compound, space group, method, number of electrons in occupied 5d states per Hg atom, occupied Hg 5d band center relative to the valence band maximum [eV], number of electrons in occupied 6d states per U atom, number of electrons in occupied 5f states per U atom, occupied U 5f band center relative to the valence band maximum [eV], number of electrons in occupied 5s states per Te atom
UHg3Te2Br6, C2/m, r2SCAN+U, 9.9, -6.28, 2.3, 2.8, -0.79, 1.9